Calculated properties

SnAlRu₃Y [#194], biaxial ε∥ = +3.6%, (0001) plane by LDA → density of states within about 0.4 eV of the Fermi level 1.148 states/eV per atom
CdZn₄Sc₆Si [#65] by LDA → density of states within about 0.4 eV of the Fermi level 0.760 states/eV per atom
WTa₂Hf₃N₆ [#156], uniaxial [112̄0] strain of +3% by LDA → density of states within about 0.4 eV of the Fermi level 0.341 states/eV per atom
CrPt3S8 [C2/m] by r²SCAN+rVV10 → density of states within about 0.4 eV of the Fermi level 0.233 states/eV per atom, spin polarisation near the Fermi level 16.89 %, largest spin moment on one atom 2.886 μB
Rh₆TiHf₃Y₂ [#107] by GGA-PBEsol → density of states within about 0.4 eV of the Fermi level 0.802 states/eV per atom
Ru₁₂Mo [#204] by LDA → density of states within about 0.4 eV of the Fermi level 1.123 states/eV per atom
Al₂CuO₄ spinel, uniaxial [111] strain of +0.5% by GGA-PBEsol → density of states within about 0.4 eV of the Fermi level 0.486 states/eV per atom, spin polarisation near the Fermi level -69.23 %, largest spin moment on one atom 0.634 μB, energy relative to the unstrained cell 0.115 meV/atom, uniaxial stress, positive in tension 1.018 GPa
BiO₂ [#136], starting from the rutile prototype by HSE06 → density of states within about 0.4 eV of the Fermi level 0.270 states/eV per atom
W₄BC [#13], biaxial ε∥ = +0.75%, (100) plane by GGA-PBEsol → density of states within about 0.4 eV of the Fermi level 0.436 states/eV per atom, energy relative to the unstrained cell 2.137 meV/atom, mean in-plane stress, positive in tension 3.790 GPa
Cu₂ScHfSi₂ [#11] by LDA → density of states within about 0.4 eV of the Fermi level 0.453 states/eV per atom
Al₂FeLa₃O₉ [#65], uniaxial [010] strain of -0.8% by GGA-PBEsol → density of states within about 0.4 eV of the Fermi level 0.214 states/eV per atom, spin polarisation near the Fermi level -78.69 %, largest spin moment on one atom 1.055 μB
Zn₂Rh₄TiMg [#123], ordering with P4/mmm symmetry, 33% of pairs unlike by GGA-PBEsol → density of states within about 0.4 eV of the Fermi level 0.377 states/eV per atom, energy relative to the P4/mmm order with 100% unlike pairs 10.14 meV/atom